DFT results

Q: What does rev-vdW-DF2 give for the elementary step SiHN(C(CH3)(NCH3))(CH3)* → SiH* + Me-amd* on Ni/Si-terminated NiSi(010), axis setting b < a < c (Me-amd: N,N'-dimethylacetamidinate)?
A: The N-Si distance in the transition state (breaking bond) is 2.62 Å, the magnitude of the transition state's imaginary frequency (rigid slab) is 120 cm-1, the net Bader charge on the adsorbate in the transition state is -1.32 e and the zero-point correction to the forward barrier is -0.06 eV.